Computed values

With an independent-particle absorption spectrum (r²SCAN, shifted to HSE06's gap), we obtain for MoCdMg₂O₆ (R3) (gap: HSE06, wavelength: 589, thickness: 500) a reciprocal dispersive power of 12.0.
Experimentally, TiO2 (P42/mnm) has a size of the birefringence of 0.287 (rutile, visible) and a refractive index of 2.58 (rutile, single crystal, at 633 nm). With an independent-particle absorption spectrum (r²SCAN, shifted to G0W0's gap), we obtain for rutile TiO2 (P42/mnm) a reciprocal dispersive power of 15.8, a spread in the absorption edge across light polarizations of 0.06 eV, a photovoltaic efficiency limit for an absorber thickness of 500 nm of 0.4 %, an α(315 nm) of 2.01 per μm, a birefringence value (Δn) at λ = 315 nm of 0.377 and a refractive index n (λ = 315 nm) of 3.33.
With an independent-particle absorption spectrum (r²SCAN, shifted to G0W0's gap), we obtain for TiInO₃ (P3̄1m) a reciprocal dispersive power of 21.3, a spread in the absorption edge across light polarizations of 0.01 eV, a photovoltaic efficiency limit for an absorber thickness of 500 nm of 0.0 %, an α(315 nm) of 0.00 per μm, a birefringence value (Δn) at λ = 315 nm of 0.204 and a refractive index n (λ = 315 nm) of 2.41.
Calculations on Pa₃NaO₈ (C2/m) (gap: HSE06, wavelength: 589, thickness: 500) with an independent-particle absorption spectrum (r²SCAN+rVV10, shifted to HSE06's gap) yield a reciprocal dispersive power of 28.2.